Calculations on a Mg2LaPt2(1 0 0) slab (I4/mmm, no. 139) (thickness t = 10.2 Å) with PBEsol yield a work function of 3.57 eV.
With PBEsol, we obtain for a (010) slab of BaSi2 (roughly 8 Å in thickness, outermost Ba sites occupied by Sr) a mean distance to the nearest neighbour of 2.627 Å, a height between the outermost atoms of 6.582 Å and a distance from a replaced site to the nearest atom of the rest of the film of 3.075 Å.
With r²SCAN, we obtain for In3P2As (C2, no. 5) a volume of 26.6 Å³ per atom.
Calculations on lanthanum incorporated on the strontium sublattice in Na2SrO2 (P-3m1, no. 164) (substituted fraction x = 1/6) with PBEsol+D3(BJ) (remark: doubtful) yield a net spin moment of the cell of 0.309 μB and a largest spin moment on one atom of 0.005 μB.
With PBEsol, we obtain for a SrAg2Zn2(1 0 0) slab (P4/nmm, no. 129) (thickness t = 4.5 Å) a work function of 3.54 eV.
With optB88-vdW, we obtain for silver incorporated on the copper sublattice (6-fold site) in ScCu5 (P6/mmm, no. 191) (substituted fraction x = 1/30) a density of states within about 0.4 eV of the Fermi level of 0.596 states/eV per atom.
Calculations on a neutral iridium monovacancy in Sc4IrCu2In (R-3m, no. 166) (pure-element reservoirs, 32-atom supercell) with HSE06 (remark: doubtful: it includes the strain energy of another functional's geometry) yield a defect formation energy of 3.59 eV.
With MACE-MPA-0 (machine-learned potential), we obtain for Mg5ZnS5Se (R3, no. 146) a volume of 23.3 Å³ per atom.